| Formula | Symmetry | Method | Remark | Formation energy per atom [eV per atom] | measured |
|---|---|---|---|---|---|
| Mn-Pt-In compound Mn2PtIn3 | P4/mmm, No. 123 | LAK | doubtful: it includes the strain energy of another functional's geometry | -0.10 | - |
| ordered Hf2.5Zr0.5Rh2 | P4/mmm, No. 123 | DFT (r2SCAN) | - | -0.74 | - |
| Na-Hg compound NaHg | Pm-3m, No. 221 | DFT-PBEsol | - | -0.23 | NaHg (Cmcm): formation enthalpy = -45.2 kJ/mol (298 K) |
| Hg2SnGeBi3P | P1, No. 1 | vdW-DF2 | doubtful: it includes the strain energy of another functional's geometry | 0.26 | - |
| Sn3Hg3Se2Te4 | Cm, No. 8 | DFT-PBEsol | - | -0.21 | - |
| Nb2TiGeC4 | P3m1 | vdW-DF3-opt2 | - | 0.09 | - |
| Sn3GeSi2 | C222, No. 21 | DFT (r2SCAN) | - | 0.11 | - |
| Ti2ZrC | P63/mmc | hybrid DFT (HSE06) | - | -0.54 | - |